a single P adatom on bare InAs(110) | r2SCAN+rVV10 (remark: probably depends on the cell's size) | distance to the nearest As atom (at the easiest hop's saddle) 2.45 Å | height above the clean surface's outermost atom (at the easiest hop's saddle) -0.07 Å | Bader charge (at the easiest hop's saddle) -0.43 e | magnitude of its Hirshfeld spin moment (at the easiest hop's saddle) 0.29 μB